Q: What does RPBE give for C at the Σ3 (111)[1-10] symmetric tilt grain boundary in bcc W (one solute atom per 0.70 nm²) (remark: the same calculation in r2SCAN missed its lab check)?
A: The minimum segregation energy over all sites, relative to an interstitial site in bulk W (negative if bound) is -2.89 eV.